Computed values

Crystal & Symmetry & Theory & Density [g/cm³] & Mean distance to the nearest neighbour [Å] & Lattice constant a [Å] & Lattice constant c [Å] & Mean distance from the Cs site to its first shell of neighbours [Å] \\
\hline
tetragonal Cs$_4$OI$_2$ & I4/mmm & PBEsol & 4.173 & 3.140 & 5.828 & 18.78 & 2.864 \\